Computed values

elementary step SiCl3CH2CHCH2* → CH2CHCH2* + SiCl3* on Ni-terminated δ-phase Ni2Si(100) (b < a < c setting)
functional: harmonic transition-state theory on rev-vdW-DF2
remark: this method missed its lab check on barriers
log10 of the forward rate constant in s⁻¹ at 200 °C: -1.5
log10 of the forward rate constant in s⁻¹ at 300 °C: 1.1
log10 of the forward rate constant in s⁻¹ at 400 °C: 3.0
log10 of the site-normalized backward rate constant in s⁻¹ at unit coverages, 300 °C: -6.0
log10 of the probability of reaction per surface impingement from the gas at 300 °C: -2.9

elementary step Al(CH3)Cl* + * → AlCl* + CH3* on Mo(321)
functional: harmonic transition-state theory on optB88-vdW//rev-vdW-DF2
remark: the same calculation in rev-vdW-DF2 missed its lab check on barriers
log10 of the forward rate constant in s⁻¹ at 200 °C: 10.3
log10 of the forward rate constant in s⁻¹ at 300 °C: 10.7
log10 of the forward rate constant in s⁻¹ at 400 °C: 11.0
log10 of the site-normalized backward rate constant in s⁻¹ at unit coverages, 300 °C: 4.1

CH3CH(CH3)NC(CH3)NC(CH2)CH3* → CH3CH(CH3)NC(CH3)NC(CH2)CH2* + H* on Cu(111)
functional: harmonic transition-state theory on RPBE//rev-vdW-DF2
log10 of the forward rate constant in s⁻¹ at 200 °C: 2.1
log10 of the forward rate constant in s⁻¹ at 300 °C: 4.0
log10 of the forward rate constant in s⁻¹ at 400 °C: 5.3
log10 of the site-normalized backward rate constant in s⁻¹ at unit coverages, 300 °C: 8.2

AlCl2* → AlCl* + Cl* on W(110)
functional: harmonic transition-state theory on r²SCAN+rVV10//rev-vdW-DF2
remark: the same calculation in rev-vdW-DF2 missed its lab check on barriers; a pose with a barely broken bond is lower
log10 of the forward rate constant in s⁻¹ at 200 °C: 12.7
log10 of the forward rate constant in s⁻¹ at 300 °C: 12.8
log10 of the forward rate constant in s⁻¹ at 400 °C: 12.9

MoOCl2(ads) → MoOCl(ads) + Cl(ads) on Si-terminated Mo3Si(110)
functional: harmonic transition-state theory on r²SCAN+rVV10//rev-vdW-DF2
remark: the same calculation in rev-vdW-DF2 missed its lab check on barriers; the saddle is mainly another motion than the bond's breaking
log10 of the forward rate constant in s⁻¹ at 200 °C: 11.5
log10 of the forward rate constant in s⁻¹ at 300 °C: 11.7
log10 of the forward rate constant in s⁻¹ at 400 °C: 11.9
log10 of the site-normalized backward rate constant in s⁻¹ at unit coverages, 300 °C: 10.3

dissociation of adsorbed Ru(CH3C(O)CHC(CH2)O) into Ru* and CH3C(O)CHC(CH2)O* on Ru(0001)
functional: harmonic transition-state theory on RPBE//rev-vdW-DF2
log10 of the forward rate constant in s⁻¹ at 200 °C: 6.7
log10 of the forward rate constant in s⁻¹ at 300 °C: 7.7
log10 of the forward rate constant in s⁻¹ at 400 °C: 8.4
log10 of the site-normalized backward rate constant in s⁻¹ at unit coverages, 300 °C: 9.9

TaHF4(ads) → TaF4(ads) + H(ads) on Al-terminated Al3Ta(110)
functional: harmonic transition-state theory on rev-vdW-DF2
remark: this method missed its lab check on barriers
log10 of the forward rate constant in s⁻¹ at 200 °C: 10.4
log10 of the forward rate constant in s⁻¹ at 300 °C: 10.9
log10 of the forward rate constant in s⁻¹ at 400 °C: 11.3
log10 of the site-normalized backward rate constant in s⁻¹ at unit coverages, 300 °C: 12.4

O–P bond scission of PO* to O* + P* over Ir(111)
functional: harmonic transition-state theory on r²SCAN+rVV10//rev-vdW-DF2
remark: the same calculation in rev-vdW-DF2 missed its lab check on barriers
log10 of the forward rate constant in s⁻¹ at 200 °C: -4.6
log10 of the forward rate constant in s⁻¹ at 300 °C: -1.6
log10 of the forward rate constant in s⁻¹ at 400 °C: 0.5
log10 of the site-normalized backward rate constant in s⁻¹ at unit coverages, 300 °C: 1.5

reaction Ni(cyclo[CCHCHCHCH])(CH2CHCH2)* → Ni(CH2CHCH2)* + cyclo[CCHCHCHCH]* on Ni/Si-terminated NiSi(111)
functional: harmonic transition-state theory on rev-vdW-DF2
remark: this method missed its lab check on barriers; the barrier may be far too high, as the path may not begin at the reactant's lowest pose; DFT didn't follow the whole path
log10 of the forward rate constant in s⁻¹ at 200 °C: 7.4
log10 of the forward rate constant in s⁻¹ at 300 °C: 8.2
log10 of the forward rate constant in s⁻¹ at 400 °C: 8.8
log10 of the site-normalized backward rate constant in s⁻¹ at unit coverages, 300 °C: 3.6

the reaction SiHOH* → OH* + SiH* on Si-terminated tetragonal WSi2(112)
functional: harmonic transition-state theory on r²SCAN+rVV10//rev-vdW-DF2
remark: the same calculation in rev-vdW-DF2 missed its lab check on barriers
log10 of the forward rate constant in s⁻¹ at 200 °C: 7.6
log10 of the forward rate constant in s⁻¹ at 300 °C: 8.5
log10 of the forward rate constant in s⁻¹ at 400 °C: 9.1

reaction AlH(N(CH3)2)* → Al(N(CH3)2)* + H* on Al-terminated γ-TiAl(110)
functional: harmonic transition-state theory on RPBE//rev-vdW-DF2
remark: no saddle, as the path falls straight to the products
log10 of the forward rate constant in s⁻¹ at 200 °C: 7.7
log10 of the forward rate constant in s⁻¹ at 300 °C: 8.5
log10 of the forward rate constant in s⁻¹ at 400 °C: 9.0
log10 of the site-normalized backward rate constant in s⁻¹ at unit coverages, 300 °C: 8.9

the reaction Al(N(CH3)2)(EtCp)* → Al(EtCp)* + N(CH3)2* on Al/Ir-terminated IrAl(110)
functional: harmonic transition-state theory on optB88-vdW//rev-vdW-DF2
remark: the same calculation in rev-vdW-DF2 missed its lab check on barriers; the barrier may be far too high, as the path may not begin at the reactant's lowest pose
log10 of the forward rate constant in s⁻¹ at 200 °C: 4.2
log10 of the forward rate constant in s⁻¹ at 300 °C: 5.8
log10 of the forward rate constant in s⁻¹ at 400 °C: 6.9
log10 of the site-normalized backward rate constant in s⁻¹ at unit coverages, 300 °C: 7.1

the reaction cyclo[CH(SiCl3)CHCHCHCH]* → cyclo[CH(SiCl2)CHCHCHCH]* + Cl* on Si-terminated PtSi(011) (axes b < a < c)
functional: harmonic transition-state theory on RPBE//rev-vdW-DF2
log10 of the forward rate constant in s⁻¹ at 200 °C: 1.3
log10 of the forward rate constant in s⁻¹ at 300 °C: 3.3
log10 of the forward rate constant in s⁻¹ at 400 °C: 4.8
log10 of the site-normalized backward rate constant in s⁻¹ at unit coverages, 300 °C: -0.6
log10 of the probability of reaction per surface impingement from the gas at 300 °C: -8.2

reaction Al(acac)(CH3)* → Al(acac)* + CH3* on Co(0001), acac: acetylacetonate
functional: harmonic transition-state theory on rev-vdW-DF2
remark: this method missed its lab check on barriers
log10 of the forward rate constant in s⁻¹ at 200 °C: 2.3
log10 of the forward rate constant in s⁻¹ at 300 °C: 4.1
log10 of the forward rate constant in s⁻¹ at 400 °C: 5.3
log10 of the site-normalized backward rate constant in s⁻¹ at unit coverages, 300 °C: 3.3

reaction Al(CH3CH(CH2)CH3)2* → Al(CH3CH(CH2)CH3)* + CH3CH(CH2)CH3* on Al-terminated RuAl(100)
functional: harmonic transition-state theory on r²SCAN+rVV10//rev-vdW-DF2
remark: the same calculation in rev-vdW-DF2 missed its lab check on barriers
log10 of the forward rate constant in s⁻¹ at 200 °C: 3.7
log10 of the forward rate constant in s⁻¹ at 300 °C: 5.4
log10 of the forward rate constant in s⁻¹ at 400 °C: 6.5
log10 of the site-normalized backward rate constant in s⁻¹ at unit coverages, 300 °C: 9.6

reaction SiOCH(CH3)2* → CH3CH(CH3)O* + Si* on Si-terminated C54-TiSi2(111)
functional: harmonic transition-state theory on RPBE//rev-vdW-DF2
log10 of the forward rate constant in s⁻¹ at 200 °C: 3.0
log10 of the forward rate constant in s⁻¹ at 300 °C: 4.7
log10 of the forward rate constant in s⁻¹ at 400 °C: 5.8